Simulation summary

- amorphous In-Ga-Zn oxide (In:Ga:Zn = 1:1:2), Zn atom (bonded to 4 O; 3.72 Å from the defect) at an O vacancy (charge +2; the missing O was bonded to 1 In and 2 Zn; nearest metals Zn at 2.0 Å, Zn at 2.4 Å, In at 2.7 Å, Ga at 3.1 Å and Ga at 3.5 Å): r²SCAN (remark: not checked against measurements; a learned potential made the glass; without the cell's charged background, about 0.2 eV higher per unit of positive charge; with the core hole its sign may differ) ΔE_B(Zn 1s, initial state) with respect to the pristine-film Zn average -0.32 eV, defect-induced initial-state shift in the Zn 1s binding energy of the same atom -0.61 eV
- a-GaZnO (Ga:Zn = 1:2), Zn atom (bonded to 3 O; to 4 O without the defect; 2.47 Å from the defect) at an O vacancy (charge +2; the missing O was bonded to 4 Zn; nearest metals Zn at 2.4 Å, Zn at 2.5 Å, Zn at 2.7 Å, Zn at 2.8 Å and Zn at 3.2 Å): r²SCAN (remark: not checked against measurements; a learned potential made the glass; without the cell's charged background, about 0.2 eV higher per unit of positive charge; with the core hole its sign may differ) ΔE_B(Zn 1s, initial state) with respect to the pristine-film Zn average 0.93 eV, defect-induced initial-state shift in the Zn 1s binding energy of the same atom 0.74 eV
- amorphous Ga-Zn oxide (Ga:Zn = 1:1), Zn atom (bonded to 4 O; 3.80 Å from the defect) at an O vacancy (charge +2; the missing O was bonded to 1 Ga and 2 Zn; nearest metals Zn at 1.9 Å, Ga at 2.4 Å, Zn at 2.4 Å, Ga at 2.7 Å and Zn at 2.8 Å): r²SCAN (remark: not checked against measurements; a learned potential made the glass; without the cell's charged background, about 0.2 eV higher per unit of positive charge; with the core hole its sign may differ) ΔE_B(Zn 1s, initial state) with respect to the pristine-film Zn average 0.56 eV, defect-induced initial-state shift in the Zn 1s binding energy of the same atom 0.15 eV
- a-InZnO (In:Zn = 1:2), Zn atom (bonded to 4 O and 1 H; to 4 O without the defect; 1.87 Å from the defect) at an O vacancy with one H 2.4 Å away (charge -1; as H on metal; the missing O was bonded to 2 In and 2 Zn; the metals nearest to the vacant site are In at 1.8 Å, Zn at 2.2 Å, In at 2.4 Å, Zn at 2.4 Å and Zn at 3.5 Å): r²SCAN (remark: not checked against measurements; a learned potential made the glass; it may ionize in a larger cell; metals trap two of the electrons, and in HSE06 such forms are almost never as stable as charge +1; without the cell's charged background, about 0.2 eV higher per unit of positive charge; with the core hole its sign may differ) ΔE_B(Zn 1s, initial state) with respect to the pristine-film Zn average 0.21 eV, defect-induced initial-state shift in the Zn 1s binding energy of the same atom -0.16 eV
- a-GaZnO (Ga:Zn = 1:5), Zn atom (bonded to 4 O; 3.92 Å from the defect) at interstitial H (charge +1; as a hydroxyl; nearest metals Zn at 2.4 Å, Zn at 2.4 Å, Zn at 2.5 Å, Zn at 2.6 Å and Zn at 2.8 Å): r²SCAN (remark: not checked against measurements; a learned potential made the glass; includes a lasting rearrangement of the glass; without the cell's charged background, about 0.2 eV higher per unit of positive charge; with the core hole its sign may differ) ΔE_B(Zn 1s, initial state) with respect to the pristine-film Zn average -0.04 eV, defect-induced initial-state shift in the Zn 1s binding energy of the same atom -0.17 eV
- amorphous In-Ga-Zn oxide (In:Ga:Zn = 2:1:2), Zn atom (bonded to 4 O; 2.42 Å from the defect) at interstitial H (charge -1; as H on metal; nearest metals In at 1.8 Å, In at 2.0 Å, Zn at 2.4 Å, Zn at 2.7 Å and In at 3.2 Å): r²SCAN (remark: not checked against measurements; a learned potential made the glass; usually not the lowest form at this charge; without the cell's charged background, about 0.2 eV higher per unit of positive charge; with the core hole its sign may differ) ΔE_B(Zn 1s, initial state) with respect to the pristine-film Zn average -0.76 eV, defect-induced initial-state shift in the Zn 1s binding energy of the same atom -0.55 eV
- a-InGaZnO (In:Ga:Zn = 2:1:3), Zn atom (bonded to 4 O; to 5 O without the defect; 2.35 Å from the defect) at an O vacancy holding one H (charge -1; as H on metal; the missing O was bonded to 3 In and 1 Zn; nearest metals In at 2.0 Å, In at 2.1 Å, Zn at 2.4 Å, Zn at 3.2 Å and Zn at 3.2 Å): r²SCAN (remark: not checked against measurements; a learned potential made the glass; it may ionize in a larger cell; metals trap two of the electrons, and in HSE06 such forms are almost never as stable as charge +1; includes a lasting rearrangement of the glass; without the cell's charged background, about 0.2 eV higher per unit of positive charge; with the core hole its sign may differ) ΔE_B(Zn 1s, initial state) with respect to the pristine-film Zn average 0.02 eV, defect-induced initial-state shift in the Zn 1s binding energy of the same atom 0.11 eV
- a-InGaZnO (In:Ga:Zn = 1:3:6), Zn atom (bonded to 3 O; 3.41 Å from the defect) at an O vacancy (charge +2; the missing O was bonded to 1 In and 3 Zn; nearest metals Zn at 2.0 Å, Zn at 2.0 Å, In at 2.4 Å, Zn at 2.5 Å and Zn at 2.9 Å): r²SCAN (remark: not checked against measurements; a learned potential made the glass; without the cell's charged background, about 0.2 eV higher per unit of positive charge; with the core hole its sign may differ) ΔE_B(Zn 1s, initial state) with respect to the pristine-film Zn average 0.56 eV, defect-induced initial-state shift in the Zn 1s binding energy of the same atom -0.11 eV
- a-InGaZnO (In:Ga:Zn = 1:2:1), Zn atom (neighbours O at 1.85, 1.90 and 2.00 Å; nearest metal Zn at 2.82 Å; 2.08 Å from the defect) at an O vacancy (charge +2; the missing O was bonded to 2 Ga and 1 Zn; nearest metals Zn at 2.1 Å, Ga at 2.3 Å, Ga at 2.9 Å, Ga at 3.0 Å and Zn at 3.7 Å): r²SCAN (remark: not checked against measurements; a learned potential made the glass; without the cell's charged background, about 0.2 eV higher per unit of positive charge; with the core hole its sign may differ) ΔE_B(Zn 1s, initial state) with respect to the pristine-film Zn average 0.91 eV, defect-induced initial-state shift in the Zn 1s binding energy of the same atom 1.00 eV
- a-InZnO (In:Zn = 1:5), Zn atom (bonded to 4 O; 3.09 Å from the defect) at an O vacancy holding two H (charge 0; as two H on metals; the missing O was bonded to 4 Zn; nearest metals Zn at 1.7 Å, Zn at 2.0 Å, Zn at 2.1 Å, Zn at 2.6 Å and In at 3.1 Å): r²SCAN (remark: not checked against measurements; a learned potential made the glass; with the core hole its sign may differ) ΔE_B(Zn 1s, initial state) with respect to the pristine-film Zn average 0.03 eV, defect-induced initial-state shift in the Zn 1s binding energy of the same atom -0.10 eV
- a-InZnO (In:Zn = 2:1), Zn atom (bonded to 4 O; 2.43 Å from the defect) at an O vacancy holding two H (charge +2; as one H on metal and a hydroxyl; the missing O was bonded to 4 In; nearest metals In at 2.1 Å, In at 2.3 Å, In at 2.3 Å, In at 2.7 Å and Zn at 3.7 Å): r²SCAN (remark: not checked against measurements; a learned potential made the glass; without the cell's charged background, about 0.2 eV higher per unit of positive charge; with the core hole its sign may differ) ΔE_B(Zn 1s, initial state) with respect to the pristine-film Zn average 0.05 eV, defect-induced initial-state shift in the Zn 1s binding energy of the same atom -0.12 eV
- a-InGaZnO (In:Ga:Zn = 1:4:1), Zn atom (bonded to 4 O; to 5 O without the defect; 2.24 Å from the defect) at an O vacancy (charge +2; the missing O was bonded to 1 In, 1 Ga and 1 Zn; nearest metals Zn at 2.2 Å, In at 2.4 Å, Ga at 2.7 Å, Ga at 3.2 Å and Ga at 3.8 Å): r²SCAN (remark: not checked against measurements; a learned potential made the glass; without the cell's charged background, about 0.2 eV higher per unit of positive charge; with the core hole its sign may differ) ΔE_B(Zn 1s, initial state) with respect to the pristine-film Zn average 0.46 eV, defect-induced initial-state shift in the Zn 1s binding energy of the same atom 0.57 eV
- amorphous InGaZnO4 of low density (4.75 g/cm³), Zn atom (bonded to 4 O; 3.18 Å from the defect) at an O vacancy (charge +2; the missing O was bonded to 1 In and 3 Zn; nearest metals Zn at 2.0 Å, Zn at 2.5 Å, In at 2.5 Å, Zn at 2.9 Å and Zn at 3.2 Å): r²SCAN (remark: not checked against measurements; a learned potential made the glass; without the cell's charged background, about 0.2 eV higher per unit of positive charge; with the core hole its sign may differ) ΔE_B(Zn 1s, initial state) with respect to the pristine-film Zn average 0.18 eV, defect-induced initial-state shift in the Zn 1s binding energy of the same atom 0.00 eV
- a-InGaZnO (In:Ga:Zn = 3:2:1), Zn atom (bonded to 5 O; 2.48 Å from the defect) at an O vacancy (charge 0; the missing O was bonded to 1 In, 2 Ga and 1 Zn; nearest metals Ga at 1.8 Å, In at 1.8 Å, Zn at 2.5 Å, Ga at 2.5 Å and Ga at 3.5 Å): r²SCAN (remark: not checked against measurements; a learned potential made the glass; with the core hole its sign may differ) ΔE_B(Zn 1s, initial state) with respect to the pristine-film Zn average 0.43 eV, defect-induced initial-state shift in the Zn 1s binding energy of the same atom 0.18 eV
- a-InGaZnO (In:Ga:Zn = 1:3:2), Zn atom (bonded to 3 O; 3.14 Å from the defect) at an O vacancy holding one H (charge -1; as H on metal; the missing O was bonded to 2 In, 1 Ga and 1 Zn; nearest metals Ga at 2.1 Å, In at 2.2 Å, Zn at 2.2 Å, In at 2.4 Å and Zn at 3.2 Å): r²SCAN (remark: not checked against measurements; a learned potential made the glass; it may ionize in a larger cell; metals trap two of the electrons, and in HSE06 such forms are almost never as stable as charge +1; without the cell's charged background, about 0.2 eV higher per unit of positive charge; with the core hole its sign may differ) ΔE_B(Zn 1s, initial state) with respect to the pristine-film Zn average 0.64 eV, defect-induced initial-state shift in the Zn 1s binding energy of the same atom -0.13 eV
- a-GaZnO (Ga:Zn = 5:1), Zn atom (bonded to 4 O and 1 H; to 5 O without the defect; 2.23 Å from the defect) at interstitial H (charge -1; as H on metal; nearest metals Ga at 1.6 Å, Zn at 2.2 Å, Zn at 2.8 Å, Ga at 2.9 Å and Ga at 3.0 Å): r²SCAN (remark: not checked against measurements; a learned potential made the glass; usually not the lowest form at this charge; without the cell's charged background, about 0.2 eV higher per unit of positive charge; with the core hole its sign may differ) ΔE_B(Zn 1s, initial state) with respect to the pristine-film Zn average 0.25 eV, defect-induced initial-state shift in the Zn 1s binding energy of the same atom 0.38 eV
- a-InGaZnO (In:Ga:Zn = 5:1:6), Zn atom (with a share of the trapped electrons; neighbours O at 1.87, 2.04 and 2.10 Å; nearest metal In at 2.52 Å; 3.88 Å from the defect) at interstitial H (charge -1; as a hydroxyl; nearest metals Zn at 2.3 Å, Zn at 2.6 Å, In at 2.7 Å, In at 2.9 Å and In at 2.9 Å): r²SCAN (remark: not checked against measurements; a learned potential made the glass; it may ionize in a larger cell; metals trap two of the electrons, and in HSE06 such forms are almost never as stable as charge +1; includes a lasting rearrangement of the glass; without the cell's charged background, about 0.2 eV higher per unit of positive charge; with the core hole its sign may differ) ΔE_B(Zn 1s, initial state) with respect to the pristine-film Zn average 0.50 eV, defect-induced initial-state shift in the Zn 1s binding energy of the same atom 0.77 eV
- a-InZnO (In:Zn = 1:3), Zn atom (neighbours O at 1.85, 1.90 and 1.94 Å; nearest metal Zn at 2.73 Å; 2.59 Å from the defect) at an O vacancy (charge +2; the missing O was bonded to 1 In and 3 Zn; nearest metals Zn at 2.3 Å, In at 2.3 Å, Zn at 2.6 Å, Zn at 2.7 Å and Zn at 2.7 Å): r²SCAN (remark: not checked against measurements; a learned potential made the glass; without the cell's charged background, about 0.2 eV higher per unit of positive charge; with the core hole its sign may differ) ΔE_B(Zn 1s, initial state) with respect to the pristine-film Zn average 0.61 eV, defect-induced initial-state shift in the Zn 1s binding energy of the same atom 0.79 eV
- a-InGaZnO (In:Ga:Zn = 1:1:4), Zn atom (bonded to 4 O; 3.11 Å from the defect) at an O vacancy holding one H (charge +1; as H on metal; the missing O was bonded to 1 Ga and 2 Zn; nearest metals Ga at 1.8 Å, Zn at 2.1 Å, Zn at 2.8 Å, Zn at 3.2 Å and Zn at 3.3 Å): r²SCAN (remark: not checked against measurements; a learned potential made the glass; without the cell's charged background, about 0.2 eV higher per unit of positive charge; with the core hole its sign may differ) ΔE_B(Zn 1s, initial state) with respect to the pristine-film Zn average 0.30 eV, defect-induced initial-state shift in the Zn 1s binding energy of the same atom 0.10 eV
- amorphous In-Ga-Zn oxide (In:Ga:Zn = 2:3:1), Zn atom (bonded to 4 O; 2.35 Å from the defect) at interstitial H (charge +1; as a hydroxyl; nearest metals Zn at 2.3 Å, Ga at 2.6 Å, In at 2.6 Å, In at 2.7 Å and Ga at 2.9 Å): r²SCAN (remark: not checked against measurements; a learned potential made the glass; without the cell's charged background, about 0.2 eV higher per unit of positive charge; with the core hole its sign may differ) ΔE_B(Zn 1s, initial state) with respect to the pristine-film Zn average 0.26 eV, defect-induced initial-state shift in the Zn 1s binding energy of the same atom 0.36 eV
- a-InZnO (In:Zn = 1:1), Zn atom (bonded to 4 O; 3.75 Å from the defect) at an O vacancy holding one H (charge -1; as H on metal; the missing O was bonded to 1 In and 2 Zn; nearest metals Zn at 1.8 Å, In at 2.4 Å, Zn at 2.4 Å, In at 3.4 Å and Zn at 3.7 Å): r²SCAN (remark: not checked against measurements; a learned potential made the glass; it may ionize in a larger cell; metals trap two of the electrons, and in HSE06 such forms are almost never as stable as charge +1; without the cell's charged background, about 0.2 eV higher per unit of positive charge; with the core hole its sign may differ) ΔE_B(Zn 1s, initial state) with respect to the pristine-film Zn average -0.25 eV, defect-induced initial-state shift in the Zn 1s binding energy of the same atom -0.02 eV
- a-InGaZnO (In:Ga:Zn = 5:1:3), Zn atom (bonded to 4 O; 2.63 Å from the defect) at an O vacancy (charge +2; the missing O was bonded to 2 In and 2 Zn; nearest metals Zn at 2.4 Å, In at 2.6 Å, Zn at 2.6 Å, In at 2.7 Å and In at 3.3 Å): r²SCAN (remark: not checked against measurements; a learned potential made the glass; includes a lasting rearrangement of the glass; without the cell's charged background, about 0.2 eV higher per unit of positive charge; with the core hole its sign may differ) ΔE_B(Zn 1s, initial state) with respect to the pristine-film Zn average -0.02 eV, defect-induced initial-state shift in the Zn 1s binding energy of the same atom 0.47 eV